* amorphous InGaZnO4 generated with a cooling rate of 270 K/ps, Ga atom (bonded to 4 O; 3.55 Å from the defect) at interstitial H (charge +1; as a hydroxyl; nearest metals Ga at 2.4 Å, Zn at 2.5 Å, Zn at 2.6 Å, In at 2.9 Å and Zn at 2.9 Å): DFT-r2SCAN (remark: such values missed their lab check; a learned potential made the glass; includes a lasting rearrangement of the glass) quadrupole coupling C_Q of ⁷¹Ga 7.9 MHz, field-gradient asymmetry η 0.68